Simulation summary

crystal & space group & functional & remark & mean electron mass [m_e] \\
\hline
ScInAlN$_3$ & I4mm & GGA-PBEsol & doubtful & 0.30 \\
ordered TlCl$_{0.5}$Br$_{0.5}$ & P4/mmm & DFT-LDA & - & 0.31 \\
SnGeSi$_2$O$_8$ & Imm2 & mBJ & - & 0.37 \\
Mg$_2$ZrTiO$_6$ & Fm$\bar{3}$m & r²SCAN & - & 0.32 \\
LaYAl$_2$O$_6$ & P4/mmm & vdW-DF-cx & - & 0.50 \\
WMo2S4Se2 & Cm & PBE+D3(BJ) & doubtful & 0.58 \\
LaAlGa$_2$O$_6$ & R3 & LDA (VWN) & - & 0.33 \\
ScGe2SbTe5 & P3m1 & DFT-LDA & doubtful: the gap is so narrow that the bands may be inverted & 0.19 \\